Calculated properties

Within transition-state theory on RPBE with PBEsol's prefactor, a single Cu adatom on the Cu_0.75Ru_0.25 surface alloy on Cu(111) (alloyed in the top layer only) (remark: not checked against measurements; the slab's magnetism may be an artefact; the added element's arrangement is assumed) is found to have a rate per path of hopping in the easiest direction (25 °C) of 4e+09 s⁻¹, a rate per path of hopping in the easiest direction (100 °C) of 1.4e+10 s⁻¹ and a rate per path of hopping in the easiest direction (250 °C) of 6.3e+10 s⁻¹.